Computed values

DFT-r2SCAN run on W5Re intermetallic (Cmmm, orthorhombic) finished: computed bandgap energy = 0.0 eV
DFT-r2SCAN run on Ni5Pd3 intermetallic (P4/mmm, tetragonal) (remark: the magnetic order is undecided) finished: net magnetization = 0.6 μB/atom
DFT-HSE06 run on lithium calcium iron nitride LiCa2FeN2 (P4_2/mnm, tetragonal) finished: computed Eg^dir = 1.96 eV
r2SCAN+U+rVV10 run on CoPt3O6 (Cmmm) finished: density = 11.10 g/cm^3, formation energy ΔEcp relative to the most competing phases = -25 meV/atom
r2SCAN+rVV10 run on C6H8N4S (C2/c, monoclinic) finished: elastic shear modulus = 7 GPa, modulus of elasticity = 18 GPa
DFT-HSE06 run on LaGeSbO6 (P312) finished: net magnetization = 0.0 μB/atom
r2SCAN+rVV10 run on L21 Ru2VGe finished: density = 10.18 g/cm^3, formation energy ΔEcp relative to the most competing phases = -80 meV/atom, atomisation energy per atom = 6.01 eV atom⁻¹, density of states at the Fermi energy = 0.65 per eV per atom
r2SCAN+U run on copper magnesium cadmium oxide Cu32MgCd15O64 (I-4, tetragonal) finished: mean atomic volume = 11 Å3/atom
HSE06 with spin-orbit coupling where it matters, averaged at 300 K, over all directions run on CuSe3Br (Pmna, orthorhombic) finished: HSE06 mean hole effective mass mh* = 1.13 mₑ
r2SCAN+rVV10 run on potassium magnesium chloride K3Mg2Cl7 (I4/mmm, tetragonal), (001) face finished: ionization potential = 6.6 eV
an optimally tuned hybrid run on LiScSi2O6 clinopyroxene (C2/c, monoclinic) finished: computed bandgap energy = 9.0 eV
DFT-r2SCAN run on CrB-type NbB finished: net magnetization = 0.0 μB/atom
DFT (LDA) run on strontium calcium oxide SrCa5O6 (C2/m, monoclinic), (131) face finished: ionization potential = 4.3 eV
r2SCAN+rVV10 run on Ba2InGaO5 (Imma) finished: formation energy per atom = -2.5 eV atom⁻¹
DFT-r2SCAN run on cadmium ruthenium telluride CdRuTe4 (P2/m, monoclinic), (100) face (remark: perhaps lowered by a distortion) finished: surface energy γ = 0.2 J m-2
DFT-r2SCAN run on shimazakiite-4O (Ca2B2O5) finished: elastic shear modulus = 42 GPa, modulus of elasticity = 109 GPa
DFT-r2SCAN run on Mn6FeCo5 (Immm) finished: net magnetization = 1.9 μB/atom
r2SCAN+U ΔSCF, scaled to measurement run on strontium calcium fluoride Sr2CaF6 (Immm, orthorhombic) finished: estimated E_abs (Eu²⁺, lowest 4f→5d) = 2.97 eV
DFT-r2SCAN run on MnNi2 intermetallic (I4_1/amd, tetragonal) finished: net magnetization after relaxing the spin orientations = 0.90 T, EFM − E_min (minimum over collinear and non-collinear orders) = 5 meV per magnetic atom
r2SCAN+rVV10 run on Bi8RuSb3S16Br4 (C2/m, monoclinic) finished: elastic shear modulus = 26 GPa, modulus of elasticity = 66 GPa
DFT-r2SCAN run on cesium thallium oxide CsTlO (C2/m, monoclinic), (100) face finished: ionization potential = 3.4 eV
HSE06, as a correction to r2SCAN run on ε-Ag2V4O11 (C2/m), (001) surface, against: InP (remark: from the mean of two faces 0.7 eV apart) finished: HSE06 ionization potential = 7.54 eV, electron affinity χ calculated with HSE06 = 5.34 eV
r2SCAN for the defects, against the other code's G0W0 band edges run on CrVO4-type InPO4 (Cmcm) finished: p-type doping limit above the G0W0 VBM = 1.67 eV, n-type dopability limit EC − EF (EC from one-shot GW) = -0.30 eV
r2SCAN0 run on Hf7ZrSn8F48 (Fm-3m) finished: formation energy per atom = -3.4 eV atom⁻¹
r2SCANh run on Zn16Ti7GeO32 (C2/m, monoclinic) finished: net magnetization = 0.0 μB/atom
r2SCAN+rVV10 run on PtTe (P42/m), (121) surface finished: ionization potential = 5.2 eV
HSE06+D3 run on Cu3TaTe2S2 (Cmm2, orthorhombic) finished: formation energy per atom = -0.5 eV atom⁻¹
DFT-r2SCAN run on nickel iron vanadium oxide NiFeV4O12 (C2, monoclinic) finished: net magnetization = 0.3 μB/atom
r2SCAN+rVV10 run on Mg2Pt3In intermetallic (Cmmm, orthorhombic) finished: crystal elongation from the Wulff construction = 1.02, Wulff shape flatness = 1, mean surface energy of the equilibrium morphology = 1.526 J m-2, E_f of a 5 nm nanoparticle = -0.592 eV atom⁻¹, sphericity Ψ of the equilibrium particle shape = 0.92
r2SCAN+U run on nickel manganese oxide Ni2Mn3O8 (R-3m, rhombohedral) finished: maximum local magnetic moment = 2.69 Bohr magnetons, saturation magnetic polarisation Js = 0.75 T, FM stabilisation energy against the most favourable competing order = -48 meV per magnetic atom
DFT-r2SCAN run on sodium uranium selenide Na4USe5 (I4/m, tetragonal) finished: elastic shear modulus = 17 GPa, modulus of elasticity = 42 GPa
DFT-r2SCAN run on NbVC2 (R-3m) finished: computed bandgap energy = 0.0 eV